When the reaction CO2* → CO* + O* on Si-terminated tetragonal MoSi2(112) precovered with 7.3 O per nm² (1.24 nm² cell) is calculated with rev-vdW-DF2 (remark: this method missed its lab check on clean surfaces' barriers; the layer has a lower arrangement that the search missed; the surface itself rearranges; counts from the reactant's rearranged layer; the top may be too high, as its layer is in a higher form than the reactant's; may include a further rebuilding of the surface; any barrier to entering the layer is left out; only an estimate, as no saddle converged), the transition-state energy referenced to the vapor-phase reactant is -0.78 eV.
When the etch step (*Si)(*SiH)SiF2 + HF(g) → (*Si)SiF3 + *SiH2 (HF breaking the Si-Si chain bond; once the site has reacted with 1 HF) on Si(110) surface with each topmost Si atom bonded to one H atom (1.25 nm² cell) is calculated with transition-state theory on HSE06-D3(BJ)//r2SCAN+rVV10 (remark: r2SCAN+rVV10 missed its lab check on barriers), the log10 of the forward rate per vacant site (s⁻¹) from the gas at a reactant partial pressure of 1 Torr and 25 °C is -15.9, the log10 of the forward rate per vacant site (s⁻¹) from the gas at a reactant partial pressure of 1 Torr and 250 °C is -8.0, the log10 of the forward rate per vacant site (s⁻¹) from the gas at a reactant partial pressure of 1 Torr and 600 °C is -3.7, the log10 of the rate constant in s⁻¹ for reaction from the adsorbed state at 25 °C is -10.6 and the log10 of the rate constant in s⁻¹ for reaction from the adsorbed state at 250 °C is -1.2.